In5Ga2P4As3 (space group R3m), +3% biaxial strain in the (11-20) plane | GFN1-xTB (tight binding) | mean atomic volume: 26.4 A^3/atom
LaScIn2O6 (space group No. 155) | MACE-MPA-0 (machine-learned potential) (remark: without LO-TO splitting) | maximum zone-center phonon frequency (no LO-TO splitting): 609 cm-1